First-principles data

| crystal | system | theory | remark | result |
|---|---|---|---|---|
| gaseous Si2Cl6 | name: hexachlorodisilane (HCDS) | binary-encounter-Bethe (BEB) theory on G0W0 levels//ωB97X-D3(BJ) | this method missed its lab check | total electron-impact ionization cross section at the peak 25.1 Å² |
| gaseous AsEt | name: ethylarsenic | binary-encounter-Bethe (BEB) theory on G0W0 levels//ωB97X-D3(BJ) | this method missed its lab check | total electron-impact ionization cross section at the peak 10.5 Å² |
| gaseous CuH | name: copper monohydride | binary-encounter-Bethe (BEB) theory on G0W0 levels//ωB97X-D3(BJ) | not checked against measurements | total electron-impact ionization cross section at the peak 4.52 Å²; peak position of the electron-impact ionization cross section 120 eV |
| gaseous ZnMe2(NH3) | name: amminedimethylzinc | binary-encounter-Bethe (BEB) theory on Hartree-Fock orbitals with an ωB97M-V threshold | this method missed its lab check | total electron-impact ionization cross section at the peak 12.4 Å² |
| gaseous CO | name: carbon monoxide | binary-encounter-Bethe (BEB) theory on G0W0 levels//ωB97X-D3(BJ) | this method missed its lab check | total electron-impact ionization cross section at the peak 2.76 Å² |
| gaseous SiMe2I2 | name: diiododimethylsilane | binary-encounter-Bethe (BEB) theory on G0W0 levels//ωB97X-D3(BJ) | this method missed its lab check | total electron-impact ionization cross section at the peak 20.7 Å² |
| gaseous SiF3(OSiMe3) | name: trifluoro(trimethylsiloxy)silane | binary-encounter-Bethe (BEB) theory on G0W0 levels//ωB97X-D3(BJ) | this method missed its lab check | total electron-impact ionization cross section at the peak 18.7 Å² |
| gaseous PCl2(OEt) | name: dichloro(ethoxy)phosphine | binary-encounter-Bethe (BEB) theory on G0W0 levels//ωB97X-D3(BJ) | this method missed its lab check | total electron-impact ionization cross section at the peak 17.2 Å² |
| gaseous SbCl3(OH2) | name: aquatrichloroantimony | binary-encounter-Bethe (BEB) theory on Hartree-Fock orbitals with an ωB97M-V threshold | this method missed its lab check | total electron-impact ionization cross section at the peak 15.2 Å² |
| gaseous Mo(PF3)3 | name: tris(trifluorophosphine)molybdenum | binary-encounter-Bethe (BEB) theory on G0W0 levels//ωB97X-D3(BJ) | not checked against measurements | total electron-impact ionization cross section at the peak 24.3 Å²; peak position of the electron-impact ionization cross section 98 eV |
| gaseous Al(iPr)Cl | name: chloro(isopropyl)aluminium | binary-encounter-Bethe (BEB) theory on Hartree-Fock orbitals with an ωB97M-V threshold | this method missed its lab check | total electron-impact ionization cross section at the peak 14.5 Å² |
| gaseous Sb(CF3)3 | name: tris(trifluoromethyl)antimony | binary-encounter-Bethe (BEB) theory on G0W0 levels//ωB97X-D3(BJ) | this method missed its lab check | total electron-impact ionization cross section at the peak 18.3 Å² |
| gaseous GaMe2(CH2Ph) | name: (benzyl)dimethylgallium | binary-encounter-Bethe (BEB) theory on G0W0 levels//ωB97X-D3(BJ) | this method missed its lab check | total electron-impact ionization cross section at the peak 27.0 Å² |
| gaseous MoCl5(hmds) | name: (bis(trimethylsilyl)amido)pentachloromolybdenum | binary-encounter-Bethe (BEB) theory on Hartree-Fock orbitals with an ωB97M-V threshold | not checked against measurements | total electron-impact ionization cross section at the peak 43.5 Å²; peak position of the electron-impact ionization cross section 73 eV |
| gaseous Pd(CO)4 | name: tetracarbonylpalladium | binary-encounter-Bethe (BEB) theory on G0W0 levels//ωB97X-D3(BJ) | not checked against measurements | total electron-impact ionization cross section at the peak 18.1 Å²; peak position of the electron-impact ionization cross section 90 eV |
| gaseous HfF2(NH2) | name: amidodifluorohafnium | binary-encounter-Bethe (BEB) theory on G0W0 levels//ωB97X-D3(BJ) | not checked against measurements | total electron-impact ionization cross section at the peak 9.61 Å²; peak position of the electron-impact ionization cross section 88 eV |
| gaseous SbH2(OEt) | name: ethoxodihydridoantimony | binary-encounter-Bethe (BEB) theory on G0W0 levels//ωB97X-D3(BJ) | this method missed its lab check | total electron-impact ionization cross section at the peak 13.1 Å² |
| gaseous WH5 | name: tungsten pentahydride | binary-encounter-Bethe (BEB) theory on G0W0 levels//ωB97X-D3(BJ) | not checked against measurements | total electron-impact ionization cross section at the peak 8.45 Å²; peak position of the electron-impact ionization cross section 62 eV |
| gaseous ZnMe(NEtMe) | name: (ethylmethylamido)(methyl)zinc | binary-encounter-Bethe (BEB) theory on Hartree-Fock orbitals with an ωB97M-V threshold | this method missed its lab check | total electron-impact ionization cross section at the peak 16.4 Å² |
| gaseous SnMe3(NHMe) | name: trimethyl(methylamido)tin | binary-encounter-Bethe (BEB) theory on G0W0 levels//ωB97X-D3(BJ) | this method missed its lab check | total electron-impact ionization cross section at the peak 20.0 Å² |
| gaseous TaCl5(NH3) | name: amminepentachlorotantalum | binary-encounter-Bethe (BEB) theory on G0W0 levels//ωB97X-D3(BJ) | not checked against measurements | total electron-impact ionization cross section at the peak 25.0 Å²; peak position of the electron-impact ionization cross section 69 eV |
| gaseous ZrCpF | name: (cyclopentadienyl)fluorozirconium | binary-encounter-Bethe (BEB) theory on G0W0 levels//ωB97X-D3(BJ) | not checked against measurements | total electron-impact ionization cross section at the peak 18.6 Å²; peak position of the electron-impact ionization cross section 72 eV |
| gaseous i-Si4H10 | name: isotetrasilane | binary-encounter-Bethe (BEB) theory on G0W0 levels//ωB97X-D3(BJ) | this method missed its lab check | total electron-impact ionization cross section at the peak 18.4 Å² |
| gaseous [GaBr3]2 | name: gallium tribromide dimer | binary-encounter-Bethe (BEB) theory on G0W0 levels//ωB97X-D3(BJ) | this method missed its lab check | total electron-impact ionization cross section at the peak 29.3 Å² |
| gaseous MgCl(OiPr) | name: chloro(isopropoxo)magnesium | binary-encounter-Bethe (BEB) theory on G0W0 levels//ωB97X-D3(BJ) | this method missed its lab check | total electron-impact ionization cross section at the peak 16.7 Å² |
| gaseous AlMe2(StBu) | name: (tert-butanethiolato)dimethylaluminium | binary-encounter-Bethe (BEB) theory on Hartree-Fock orbitals with an ωB97M-V threshold | this method missed its lab check | total electron-impact ionization cross section at the peak 23.2 Å² |
| gaseous AsMe3 | name: trimethylarsine | binary-encounter-Bethe (BEB) theory on G0W0 levels//ωB97X-D3(BJ) | this method missed its lab check | total electron-impact ionization cross section at the peak 14.2 Å² |
| gaseous SiF3(OtBu) | name: (tert-butoxy)trifluorosilane | binary-encounter-Bethe (BEB) theory on G0W0 levels//ωB97X-D3(BJ) | this method missed its lab check | total electron-impact ionization cross section at the peak 17.6 Å² |
| gaseous Se(SiH3) | name: (silyl)selenium | binary-encounter-Bethe (BEB) theory on Hartree-Fock orbitals with an ωB97M-V threshold | this method missed its lab check | total electron-impact ionization cross section at the peak 8.54 Å² |
| gaseous Sn(CH2tBu)Cl3 | name: trichloro(neopentyl)tin | binary-encounter-Bethe (BEB) theory on Hartree-Fock orbitals with an ωB97M-V threshold | this method missed its lab check | total electron-impact ionization cross section at the peak 24.6 Å² |
| gaseous CrCpF | name: (cyclopentadienyl)fluorochromium | binary-encounter-Bethe (BEB) theory on Hartree-Fock orbitals with an ωB97M-V threshold | not checked against measurements | total electron-impact ionization cross section at the peak 14.3 Å²; peak position of the electron-impact ionization cross section 84 eV |
| gaseous GeCpMe3 | name: (cyclopentadienyl)trimethylgermane | binary-encounter-Bethe (BEB) theory on G0W0 levels//ωB97X-D3(BJ) | this method missed its lab check | total electron-impact ionization cross section at the peak 26.0 Å² |